First-principles data

OrbMol (a learned potential, on PBE0 structures) predicts that the insertion of C(OH)(CH$_3$) into the H$_3$C–GeH$_3$ bond has an insertion barrier of 68.46 kJ/mol, a reaction energy of -225.85 kJ/mol and a singlet-triplet gap of the attacker of 135.38 kJ/mol.

OrbMol (a learned potential, on PBE0 structures) gives the insertion of SiH(OH) into the H$_3$Si–OSiH$_3$ bond an insertion barrier of 5.88 kJ/mol and a reaction energy of -182.44 kJ/mol.

OrbMol (a learned potential, on PBE0 structures) predicts that the insertion of CHBr into the H$_3$C–SiH$_3$ bond has an insertion barrier of 10.62 kJ/mol, a reaction energy of -361.42 kJ/mol and a singlet-triplet gap of the attacker of 20.29 kJ/mol.

OrbMol (a learned potential, on PBE0 structures) predicts that the insertion of GeH$_2$ into the H$_3$Si–GeH$_3$ bond has an insertion barrier of 7.08 kJ/mol, a reaction energy of -183.29 kJ/mol and a singlet-triplet gap of the attacker of 78.11 kJ/mol.